Simulation summary

Q: What does r2SCAN shifted to the HSE06 gap give for CsPaIrO6 (space group Imma)?
A: The static refractive index n(0) is 2.62, the high-frequency dielectric constant is 6.86, the refractive index at 589 nm is 3.00, the long-wavelength birefringence is 0.549, the Δn at 589 nm is 1.023 and the direct optical absorption onset E_onset at 1 μm⁻¹ is 1.79 eV.

Task: estimate the r2SCAN+U shifted to the HSE06 gap result for Bi11 Co2 O20 (space group P1).
Answer: static refractive index n(0) 2.36, high-frequency dielectric constant 5.55, refractive index at 589 nm 2.55, long-wavelength birefringence 0.087, Δn at 589 nm 0.181 and direct optical absorption onset E_onset at 1 μm⁻¹ 2.33 eV